Calculated properties

Q: What does DFT (LDA) give for the La₂ScTe₂S₂(100) surface (#139) (9.5 Å thick film)?
A: The work function φ is 3.6 eV.

Q: What does DFT-HSE06 give for the Ag₈As(100) surface (#139) (4.3 Å thick film) (remark: doubtful)?
A: The N(E) within ~0.2 eV of E_F is 0.358 states/eV per atom.

Task: estimate the PBEsol+DMFT result for hafnium-site ruthenium (RuHf) in CdI2-type hafnium(IV) selenide (dopant: Ru, 25%).
Answer: maximum dynamically screened moment of a d shell in the paramagnetic state 0.729 μ_B and largest instantaneous d-electron local moment 1.617 μ_B

Q: What does r2SCAN+SOC give for a neutral barium vacancy defect (VBa) in Ba₂ZnAl₇ (#115) (40-atom supercell)?
A: The N(E) within ~0.4 eV of E_F is 0.334 states/eV per atom.

Q: What does r2SCAN+SOC give for IrPdSi₂ (#26)?
A: The N(E) within ~0.2 eV of E_F is 0.192 states/eV per atom.

Task: estimate the DFT-HSE06 result for germanium-site indium (InGe) in PbGeP₂O₈ (#15) (sublattice concentration 1/4).
Answer: computed maximum gap around the Fermi energy 5.323 eV, computed HOMO-LUMO energy gap ΔE_HL 0.189 eV, total spin moment m_s of the cell 1 μ_B and maximum site-projected spin moment 0.143 μ_B

Q: What does DFT-r2SCAN give for caesium silver iron chloride double perovskite (remark: not the ground state)?
A: The E_f is -1.6 eV atom⁻¹.

Q: What does GAM give for silicon-site lead (PbSi) in La₂AlSi (#26) (sublattice concentration 1/8)?
A: The N(E) within ~0.4 eV of E_F is 1.073 states/eV per atom.

Q: What does HISS give for tin-site gallium (GaSn) (10-fold site) in Pt₂Sn₃ (#194) (dopant: Ga, 4.17%) (remark: doubtful: differences from other cells or methods may come from unequal k-meshes, smearings or other settings)?
A: The N(E) within ~0.4 eV of E_F is 0.239 states/eV per atom.

Q: What does TASK give for a neutral In vacancy in Pt3In (P63/mmc) (24-atom cell)?
A: The N(E) within ~0.4 eV of E_F is 0.807 states/eV per atom.

Task: estimate the mBEEF result for a neutral W vacancy (site 1 of 2) in TaW2SnS8 (P3m1) (36-atom cell, from the pure elements) (remark: doubtful: it includes the strain energy of another functional's geometry).
Answer: energy of formation 4.8 eV

Task: estimate the r2SCAN+rVV10 result for the CaZnAs(010) surface (#12) (6.3 Å thick film).
Answer: ionization potential (IP) 3.6 eV

Q: What does DFT-r2SCAN give for the RbCrSe₂(112̄0) surface (#164) (5.7 Å thick film)?
A: The maximum site-projected spin moment is 3.386 μ_B.

Task: estimate the rev-vdW-DF2 result for the LaIr₂B₂C(100) surface (#139) (3.8 Å thick film) (remark: doubtful).
Answer: N(E) within ~0.2 eV of E_F 0.671 states/eV per atom

Q: What does MACE-MPA-0 (machine-learned potential) give for a neutral indium vacancy defect (VIn) (site 4 of 5) in In₅AlN₅As (#156) (36-atom supercell, elemental reference states) (remark: doubtful: a label or description may not fit the structure that was computed)?
A: The energy of formation is -0.7 eV.

Q: What does DFT-HSE06 give for C40 titanium disilicide?
A: The N(E) within ~0.4 eV of E_F is 0.320 states/eV per atom.